{"formula": "sinoite (Si2N2O)", "case": "C_N-V_N, charge -1, spin 1/2, about C1 symmetry, nucleus: N with 3 Si at 1.70 to 1.77 Å, 4.47 Å from the atom with the most spin", "xc": "HSE06", "principal ¹⁴N hyperfine value (smallest in size) [MHz]": 14.8, "principal ¹⁴N hyperfine value (middle in size) [MHz]": 15.0, "principal ¹⁴N hyperfine value (largest in size) [MHz]": 23.3, "core-polarization part of the isotropic ¹⁴N hyperfine coupling [MHz]": -2.38}
{"formula": "hexagonal GaN", "case": "Al_Ga-V_Ga, charge -1, spin 1, about C1 symmetry, nucleus: N with 3 Ga at 1.92 to 1.93 Å, with the most spin, mean of 2 alike", "xc": "HSE06", "principal ¹⁴N hyperfine value (smallest in size) [MHz]": -0.30, "principal ¹⁴N hyperfine value (middle in size) [MHz]": -0.50, "principal ¹⁴N hyperfine value (largest in size) [MHz]": 56.8, "core-polarization part of the isotropic ¹⁴N hyperfine coupling [MHz]": -19.5}
{"formula": "β-Si3N4", "case": "P_Si-O_i, charge 0, spin 1/2, about Cs symmetry, nucleus: N with 2 Si at 1.72 Å, with the most spin", "xc": "HSE06", "principal ¹⁴N hyperfine value (smallest in size) [MHz]": -13.3, "principal ¹⁴N hyperfine value (middle in size) [MHz]": -13.8, "principal ¹⁴N hyperfine value (largest in size) [MHz]": 98.7, "core-polarization part of the isotropic ¹⁴N hyperfine coupling [MHz]": -36.9}
{"formula": "4H-SiC", "sg": "#186", "case": "N_i-N_i, 4H polytype, charge +1, spin 1/2, about C1 symmetry, nucleus: N with 1 C at 1.39 Å and 2 Si at 1.67 to 1.73 Å, part of the defect, 2.14 Å from the atom with the most spin", "xc": "HSE06", "remark": "this charge is never the stable one", "principal ¹⁴N hyperfine value (smallest in size) [MHz]": -2.44, "principal ¹⁴N hyperfine value (middle in size) [MHz]": -2.68, "principal ¹⁴N hyperfine value (largest in size) [MHz]": 24.7, "core-polarization part of the isotropic ¹⁴N hyperfine coupling [MHz]": -9.10}
{"formula": "wurtzite AlN", "case": "V_N-H_i, charge -1, spin 1/2, about C1 symmetry, nucleus: N with 4 Al at 1.85 to 1.94 Å, 4.85 Å from the atom with the most spin", "xc": "HSE06", "principal ¹⁴N hyperfine value (smallest in size) [MHz]": 14.6, "principal ¹⁴N hyperfine value (middle in size) [MHz]": 14.7, "principal ¹⁴N hyperfine value (largest in size) [MHz]": 19.1, "core-polarization part of the isotropic ¹⁴N hyperfine coupling [MHz]": -1.13}
{"formula": "h-BN", "sg": "#194", "case": "V_N-H_i, at the measured lattice, charge -1, spin 1/2, about Cs symmetry, nucleus: N with 3 B at 1.44 to 1.45 Å, 3.28 Å from the atom with the most spin, mean of 2 alike", "xc": "HSE06", "principal ¹⁴N hyperfine value (smallest in size) [MHz]": 1.82, "principal ¹⁴N hyperfine value (middle in size) [MHz]": 1.85, "principal ¹⁴N hyperfine value (largest in size) [MHz]": 3.05, "core-polarization part of the isotropic ¹⁴N hyperfine coupling [MHz]": -0.27}